DFT-PBEsol run on MnGe (space group P213) finished: volume = 13 Å³/atom
rev-vdW-DF2 run on SnSbSe (space group Pnna, no. 52) finished: volume = 33 Å³/atom